{"compound": "SrCu2Al3", "space_group": "#63", "system": "neutral boron interstitial (B_i), 24-atom cell, from the pure elements", "method": "MACE-MPA-0 (machine-learned potential)", "E_form [eV]": 0.95}
{"compound": "Pd6NiCu", "space_group": "#12", "system": "neutral palladium vacancy defect (Vac_Pd) (next to 3 Cu, 1 Ni and 8 Pd), 32-atom cell, from the pure elements", "method": "WC", "remark": "doubtful: it includes the strain energy of another functional's geometry", "E_form [eV]": 1.69}
{"compound": "Ac2MnO2Se2", "space_group": "#2", "system": "neutral native selenium interstitial (Se_i), 28-atom cell, from the pure elements", "method": "GGA-PBEsol", "E_form [eV]": 1.37}
{"compound": "Ba2Au5Ge3", "space_group": "#115", "system": "neutral gold-on-germanium antisite defect (Au_Ge) (4-fold site), 30-atom cell, from the pure elements", "method": "GGA-PBEsol", "E_form [eV]": -0.26}